rVV10 run on SnTiS2Se2 [P3m1], at 4 GPa finished: lowest zone-center optical phonon frequency (negative if imaginary) = 22.93 cm⁻¹
PET-OMat-S (machine-learned potential) run on Hf3Zn2In [P4/mmm, no. 123], +0.5% uniaxial strain along [001] finished: lowest zone-center optical phonon frequency (negative if imaginary) = 60.82 cm⁻¹
MACE-MPA-0 (machine-learned potential) run on Ru2CoAl4 [R-3m, no. 166] finished: lowest zone-center optical phonon frequency (negative if imaginary) = 99.02 cm⁻¹
PET-OMat-S (machine-learned potential) run on ordered In0.5Ga0.5Sb [R3m, no. 160] finished: lowest zone-center optical phonon frequency (negative if imaginary) = 26.80 cm⁻¹
DFT (PBEsol) run on VGe2W3 [P4/mmm, no. 123] finished: lowest zone-center optical phonon frequency (negative if imaginary) = 16.35 cm⁻¹
DFT (LDA) run on tetradymite-type Sb2SeTe2 finished: lowest zone-center optical phonon frequency (negative if imaginary) = 50.66 cm⁻¹
DFT (r2SCAN) run on TaNi [P4/nmm, no. 129] finished: lowest zone-center optical phonon frequency (negative if imaginary) = 142.2 cm⁻¹
DFT (PBEsol) run on Zr4TiGa [P4/mmm, no. 123] finished: lowest zone-center optical phonon frequency (negative if imaginary) = 61.80 cm⁻¹, ρph(300 K) in the ab plane = 53.11 micro-ohm cm, phonon-induced electrical resistivity in the c direction at room temperature = 125.3 micro-ohm cm, λep = 1.125, mean free path le of conduction electrons at room temperature = 1.861 nm
DFT (r2SCAN) run on Ba4PbO5 [I4, no. 79], +3% biaxial strain in the (001) plane, other dimensions held finished: lowest zone-center optical phonon frequency (negative if imaginary) = -95.47 cm⁻¹, average high-frequency dielectric constant = 4.433, long-wavelength index of refraction (isotropic average) = 2.106, ne − no = -0.055
MACE-MPA-0 (machine-learned potential) run on Rh2NiAl [P4/mmm] finished: lowest zone-center optical phonon frequency (negative if imaginary) = 75.39 cm⁻¹
DFT (PBEsol) run on Ta2W [C2/m, no. 12] finished: lowest zone-center optical phonon frequency (negative if imaginary) = 119.0 cm⁻¹
PET-OMat-S (machine-learned potential) run on YZn2Al2 [I4/mmm] finished: lowest zone-center optical phonon frequency (negative if imaginary) = 100.6 cm⁻¹